Computed values

1. monoclinic La4FeAg (C2/c): DFT (r2SCAN) m(Fe) 2.38 μB
2. Ce2CrIrP2O2 (P-4m2): DFT (r2SCAN) m(Ce) 0.61 μB, m(Cr) 2.46 μB, m(Ir) -0.12 μB, m(P) -0.10 μB